Simulation summary

compound	system	theory	remark	result
amorphous SiO₂ with free OH at a surface density of 1.4 groups/nm²	one impact of a neutral 5 eV F atom, incident along the normal, aimed at a point 0.1 Å from the highest Si atom, on a line that passes 1.28 Å from O at the top and 1.96 Å from H 0.1 Å above the top, slab at 0 K, at the moment of the greatest force on the projectile	r²SCAN molecular dynamics	one trajectory, not a mean; a learned potential made the glass	force acting on the projectile 14.2 eV/Å; distance between the projectile and the nearest Si atom 1.43 Å; vertical distance of the projectile below the host's top atom (negative above it) -0.47 Å
clean Si(100) (p(2×2), buckled dimers)	one impact of a neutral 25 eV Br atom, incidence: normal, aim offset: 0.1 Å from the highest Si, impact parameters: 0.10 Å (Si, top) and 1.82 Å (Si, 1.4 Å below top), slab: 0 K, frame: max. force on projectile	r²SCAN molecular dynamics	one trajectory, not a mean	force acting on the projectile 38.6 eV/Å; distance between the projectile and the nearest Si atom 1.60 Å; vertical distance of the projectile below the host's top atom (negative above it) -1.45 Å; instantaneous projectile kinetic energy 15.36 eV
rearranged form of amorphous Si3N4 with F and NH	one impact of a neutral 25 eV H atom, incident along the normal, on a line that passes 1.77 Å from H 0.7 Å above the top and 1.30 Å from N at the top, slab at 0 K, at the moment of the greatest force on the projectile	r²SCAN molecular dynamics	one trajectory, not a mean; a learned potential made the glass	force acting on the projectile 60.8 eV/Å; distance between the projectile and the nearest Si atom 0.82 Å; vertical distance of the projectile below the host's top atom (negative above it) 0.79 Å
bare Ru(0001) slab	one impact of a neutral 25 eV O atom, incidence: normal, aim offset: 0.1 Å from the highest Ru, impact parameters: 0.10 Å (Ru, top) and 1.48 Å (Ru, 2.0 Å below top), slab: 0 K, frame: max. force on projectile	r²SCAN molecular dynamics	the pseudopotentials make the closest collision's repulsion too high; one trajectory, not a mean	force acting on the projectile 143.4 eV/Å; distance between the projectile and the nearest Ru atom 1.10 Å; vertical distance of the projectile below the host's top atom (negative above it) -1.08 Å; instantaneous projectile kinetic energy 0.50 eV
Si0.5Ge0.5(100)-(2×1), with one Cl on each dimer atom	one impact of a neutral 50 eV Kr atom, incident along the normal, on a line that passes 0.53 Å from Cl 2.0 Å above the top and 1.22 Å from Ge at the top, slab at 0 K, at the moment of the greatest force on the projectile	r²SCAN molecular dynamics	one trajectory, not a mean	force acting on the projectile 46.2 eV/Å; distance between the projectile and the nearest Cl atom 1.61 Å; instantaneous projectile kinetic energy 24.77 eV
Ge(100)-(2×1) with Cl-saturated dimers (1 Cl on each dimer Ge)	one impact of a neutral 25 eV Ar atom, 0° incidence, targeted 0.1 Å from the highest atom, which is Cl, passing 0.10 Å from Cl 2.0 Å over the top and 0.69 Å from Ge level with the top, 0 K slab, when the force on the projectile peaks	r²SCAN molecular dynamics	one trajectory, not a mean	force acting on the projectile 36.8 eV/Å; distance between the projectile and the nearest Cl atom 1.57 Å; vertical distance of the projectile below the host's top atom (negative above it) -3.30 Å; instantaneous projectile kinetic energy 4.03 eV
bare Mo(110)	one impact of a neutral 25 eV He atom, incident along the normal, aimed at a point 0.1 Å from the highest Mo atom, on a line that passes 0.10 Å from Mo at the top and 1.47 Å from Mo 2.1 Å below the top, slab at 0 K, at the moment of the greatest force on the projectile	r²SCAN molecular dynamics	one trajectory, not a mean	force acting on the projectile 107.8 eV/Å; distance between the projectile and the nearest Mo atom 0.96 Å; vertical distance of the projectile below the host's top atom (negative above it) -0.94 Å; instantaneous projectile kinetic energy 0.29 eV
MoS₂ monolayer	one impact of a neutral 25 eV Kr atom, normal incidence, aim line 1.44 Å off one topmost S and 1.89 Å off a second topmost S, 0 K, frame of greatest force on the projectile	r²SCAN molecular dynamics	one trajectory, not a mean	force acting on the projectile 14.9 eV/Å; distance between the projectile and the nearest S atom 2.07 Å; vertical distance of the projectile below the host's top atom (negative above it) -0.97 Å; instantaneous projectile kinetic energy 12.89 eV